Crystal, Space group, Case, Functional, Remark, Result
H_fcc/Ru(0001) at θ_H = 1, -, "surface Ru atom (bonded to 2 H and 9 Ru; level with the adsorbate-free surface's top heavy atom) beside reacted CF (turned into CHF (with H from the slab, on Ru)), at a coverage of 0.99/nm²", r2SCAN on r2SCAN+rVV10 geometries, other products may be lower, "Bader atomic charge q(Ru) in the electronic ground state 0.23 e; Q_Bader of Ru (final state, incl. core-hole charge) -0.09 e"
OH-terminated amorphous SiO2 (4.1 OH nm⁻²), -, "Ru atom (in a molecule with no bond to the surface; bonded to 10 C) of intact adsorbed RuCp2, at a coverage of 0.69/nm²", r2SCAN on r2SCAN+rVV10 geometries, "one small patch, and a learned potential made the glass; the surface is metastable, as it has a lower form", "Bader atomic charge q(Ru) in the electronic ground state 0.53 e; Q_Bader of Ru (final state, incl. core-hole charge) 0.32 e; Bader electron gain ΔN of the adsorbate in response to core ionization (overestimates the transferred charge) 0.08"
ZrC, Fm-3m, "Ru diffusion via vacancies, C-site substitutional–vacancy pair, vacancy also on the C site", r2SCAN meta-GGA, -, "Bader charge on Ru in the most stable configuration -1.42 e; m_Ru, lowest-energy state 0.13 Bohr magnetons; defect-induced volume change upon relaxation, lowest-energy state 15.8 Å3; shortest Ru–Zr interatomic distance in the most stable configuration 2.33 Å; shortest Ru–C interatomic distance in the most stable configuration 2.60 Å"
clean RuAl(110), -, "surface Ru atom (bonded to H, 6 Al and 4 Ru, and to C of the adsorbate; 0.1 Å above the adsorbate-free surface's top heavy atom) beside reacted ZnEt2 (split into C2H5Zn (on Ru) and C2H5 (on Ru)), at a coverage of 1.00/nm²", r2SCAN on r2SCAN+rVV10 geometries, other products may be lower, "Bader atomic charge q(Ru) in the electronic ground state -1.62 e; Q_Bader of Ru (final state, incl. core-hole charge) -1.47 e"
Os, P6_3/mmc, "Ru diffusion via vacancies, Os-site substitutional–vacancy pair, vacancy also on the Os site", r2SCAN meta-GGA, -, "Bader charge on Ru in the most stable configuration 0.10 e; m_Ru, lowest-energy state 0.0 Bohr magnetons; defect-induced volume change upon relaxation, lowest-energy state -4.7 Å3; shortest Ru–Os interatomic distance in the most stable configuration 2.66 Å"
TiB2, P6/mmm, Ru diffusing interstitially, r2SCAN meta-GGA, -, "Bader charge on Ru in the most stable configuration -0.53 e; m_Ru, lowest-energy state 0.0 Bohr magnetons; defect-induced volume change upon relaxation, lowest-energy state 23.7 Å3; shortest Ru–Ti interatomic distance in the most stable configuration 1.97 Å; shortest Ru–B interatomic distance in the most stable configuration 2.02 Å"
"gaseous tricarbonyl(2,3-dimethylbutadiene)ruthenium (Ru(dmbd)(CO)3)", -, "Ru atom (bonded to 7 C), single molecule in vacuum", r2SCAN on r2SCAN+rVV10 geometries, -, "Bader atomic charge q(Ru) in the electronic ground state 0.74 e; Q_Bader of Ru (final state, incl. core-hole charge) 0.37 e"
additional ruthenium atom in the amorphous Ta2O5 matrix, -, "charge state +1, ground-state site in each structural model, averaged over models", r2SCAN meta-GGA, a learned potential made the glass, net atomic charge of Ru from Bader analysis 0.92 e; total spin moment of the cell 1 Bohr magnetons
Ir, Fm-3m, Ru substituting for Ir at the (111) coherent twin boundary, r2SCAN meta-GGA, -, "Bader charge on Ru at the site closest to the fault plane 0.36 e; d_min(Ru–X) at the site nearest the fault plane, X = any neighboring atom 2.71 Å; ruthenium Bader net charge away from the fault (bulk-like site) 0.38 e; dNN(Ru) far from the fault 2.707 Å; relaxation volume at a bulk-like site far from the fault plane -0.7 Å3"
additional ruthenium atom in the amorphous Ti42C17N41 matrix, -, "relaxation started from the biggest holes in the network, averaged over sites", r2SCAN meta-GGA, a learned potential made the glass, atoms-in-molecules (AIM) charge on Ru at the saddle of the easiest diffusion jump 0.30 e; QTAIM atomic volume of Ru at the saddle point of the hop with the smallest migration barrier 17.1 Å3; magnetic moment of Ru at the saddle point of the lowest-barrier hop 0.0 Bohr magnetons; distance from Ru to its nearest atom at the easiest hop's saddle 2.02 Å
single Ru atom on freestanding 1T-HfS2 monolayer with one S vacancy in the top S layer, -, "adsorption minimum, atom coming from beneath the sheet", r2SCAN+rVV10, -, "net atomic charge of Ru from Bader analysis -0.39 e; Hirshfeld atomic spin moment, Ru 0.00 Bohr magnetons; total spin moment of the cell 0 Bohr magnetons; nearest-neighbour Ru–S distance 2.29 Å; nearest-neighbour Ru–Hf distance 2.64 Å"
additional ruthenium atom in the amorphous Ta40W35Si25 matrix, -, "relaxation started from the biggest holes in the network, averaged over sites", r2SCAN meta-GGA, a learned potential made the glass, "net atomic charge of Ru at its resting site from Bader analysis -1.32 e; Bader volume of Ru at rest 18.0 Å3; on-site magnetic moment of ruthenium in its relaxed configuration 0.0 Bohr magnetons; d_min(Ru–X) at rest, X = any neighbouring atom 2.34 Å"